Computed values

compound, symmetry, case, method, electron affinity [eV]
Sr3CoC3N3, P63/m, "(0001) surface, 5.3 Å film", DFT-r2SCAN, 1.63
Mg2TaN3 (110) surface, "C2/c, No. 15", 9.9 Å slab, BLYP, 2.16
magnesium selenite (100) surface, "Pnma, No. 62", 8.8 Å slab, DFT-PBEsol, 3.44
Na5Cl4Br (010) surface, "C2/m, No. 12", 8.0 Å slab, PBEsol+D3(BJ), 2.09